First-principles data

monoclinic lanthanum niobate, -1% biaxial strain in the (010) plane | r²SCAN | strain energy 2.275 meV/atom | average in-plane stress (tensile positive) -2.632 GPa
TiMo₃S₂Se₆ in P3m1, -3% biaxial strain in the (0001) plane | GFN1-xTB (tight binding) (remark: doubtful: it relaxed to a cell whose proportions differ from the given one's by over 8%) | strain energy 17.25 meV/atom | average in-plane stress (tensile positive) -5.014 GPa
MgV₂O₆ (magnesium metavanadate) in C2/m, -2.4% uniaxial strain along [100] | MACE-MPA-0 (machine-learned potential) (remark: doubtful: a label or description may not fit the structure that was computed) | strain energy 0.953 meV/atom | uniaxial stress (tension positive) -0.809 GPa
Sn₅S₂Te₃ in Cm, +1% biaxial strain in the (001) plane | r²SCAN | strain energy -5.430 meV/atom | average in-plane stress (tensile positive) 0.408 GPa
NbPtGa intermetallic in F-43m, +2% uniaxial strain along [001], other dimensions held | PET-OMAD-S (machine-learned potential) | strain energy 5.126 meV/atom | uniaxial stress (tension positive) 4.497 GPa
SnGe₃Si₆ in R3m, +2.4% biaxial strain in the (0001) plane | GFN1-xTB (tight binding) | strain energy 11.29 meV/atom | average in-plane stress (tensile positive) 3.068 GPa
InAl₄N₂P₃ in R3m, +1% biaxial strain in the (10-10) plane | r²SCAN | strain energy 2.226 meV/atom | average in-plane stress (tensile positive) 2.050 GPa
Zn₅S₂SeTe₂ in Cm, -1% biaxial strain in the (001) plane | r²SCAN+rVV10 | strain energy 1.459 meV/atom | average in-plane stress (tensile positive) -1.020 GPa
CdZn₂HgSeTe₃ in Cm, +2% biaxial strain in the (001) plane, other dimensions held | r²SCAN+D3(BJ) | strain energy 7.401 meV/atom | average in-plane stress (tensile positive) 1.913 GPa
Ga₃AlNAs₃ in Pm, -0.5% biaxial strain in the (001) plane | optB86b-vdW | strain energy 0.571 meV/atom | average in-plane stress (tensile positive) -0.858 GPa
Cd₅S₂Se₃ in R3m, +1% biaxial strain in the (0001) plane | GGA-PBEsol | strain energy 1.498 meV/atom | average in-plane stress (tensile positive) 0.895 GPa
InGa2AlAs4 in Pmm2, +1.6% biaxial strain in the (100) plane | GGA-PBEsol | strain energy 5.203 meV/atom | average in-plane stress (tensile positive) 2.136 GPa
In4AlN5 in R3m, -4.5% uniaxial strain along [1-100], other dimensions held | r²SCAN | strain energy 23.43 meV/atom | uniaxial stress (tension positive) -11.66 GPa
zincblende SiGe, +1.2% shear strain between [001] and [110] | Tersoff (force field) | strain energy 0.666 meV/atom | stress in shear 0.836 GPa
AgGaGeSe4 in I-4, -1.2% uniaxial strain along [100] | r²SCAN+D3(BJ)-ATM | strain energy 0.379 meV/atom | uniaxial stress (tension positive) -0.401 GPa
In₂GaAsSb₂ in P3m1, -1.5% biaxial strain in the (0001) plane | SG4 | strain energy 4.475 meV/atom | average in-plane stress (tensile positive) -1.583 GPa
MnAl₅ intermetallic in P-62m, +0.5% biaxial strain in the (0001) plane | GGA-PBEsol | strain energy 0.617 meV/atom | average in-plane stress (tensile positive) 1.373 GPa
double perovskite strontium aluminum tantalate in Fm-3m, +2.4% uniaxial strain along [001] | GGA-PBEsol | strain energy 4.845 meV/atom | uniaxial stress (tension positive) 5.480 GPa
Ga₅PAsSb₃ in R3m, +0.5% uniaxial strain along [11-20] | GGA-PBEsol | strain energy 0.140 meV/atom | uniaxial stress (tension positive) 0.370 GPa
WSe₃ (tungsten triselenide) in Im-3, -1% biaxial strain in the (001) plane | r²SCAN | strain energy 2.666 meV/atom | average in-plane stress (tensile positive) -1.953 GPa
KIrS2 in R3m, -1.5% uniaxial strain along [0001] | DFT-LDA | strain energy 1.218 meV/atom | uniaxial stress (tension positive) -1.384 GPa
YZrIr2Al in I-4m2, -2.4% uniaxial strain along [001] | vdW-DF-cx (remark: doubtful) | strain energy 5.069 meV/atom
SeS₂ (selenium disulfide) in C2, +0.5% uniaxial strain along [010] | r²SCAN+D3(BJ) | strain energy -0.001 meV/atom | uniaxial stress (tension positive) 0.031 GPa
InAl₂GaBAs₅ in Cm, +1% biaxial strain in the (001) plane | r²SCAN | strain energy 1.834 meV/atom | average in-plane stress (tensile positive) 1.328 GPa
Ac4Se3STe2 in Cm, +0.5% uniaxial strain along [010] | GGA-PBEsol | strain energy 0.112 meV/atom | uniaxial stress (tension positive) 0.213 GPa
zincblende zinc sulfide, +1% biaxial strain in the (111) plane, other dimensions held | r²SCAN | strain energy 2.060 meV/atom | average in-plane stress (tensile positive) 1.816 GPa
beta-NaFeO2-type magnesium silicon nitride, +2.25% biaxial strain in the (100) plane | r²SCAN+D4 | strain energy 12.13 meV/atom | average in-plane stress (tensile positive) 8.050 GPa
CdBe₃S₃Se in Pmm2, +3% uniaxial strain along [100] | GGA-PBEsol | strain energy 5.156 meV/atom | uniaxial stress (tension positive) 3.249 GPa
enargite-type copper thiophosphate, -0.5% biaxial strain in the (010) plane | r²SCAN | strain energy 0.418 meV/atom | average in-plane stress (tensile positive) -0.787 GPa
tetragonal BaO2 in I4/mmm, +1.5% uniaxial strain along [001], other dimensions held | GGA-PBEsol | strain energy 1.513 meV/atom | uniaxial stress (tension positive) 1.927 GPa
In₅Al₂P₄As₃ in R3m, +2.4% biaxial strain in the (0001) plane | PET-OMAD-S+D3(BJ) (machine-learned potential) | strain energy 11.23 meV/atom | average in-plane stress (tensile positive) 3.038 GPa
CuAu-ordered CuInS2 in P-4m2, +3% biaxial strain in the (100) plane, other dimensions held | BEEF-vdW | strain energy 15.69 meV/atom | average in-plane stress (tensile positive) 3.634 GPa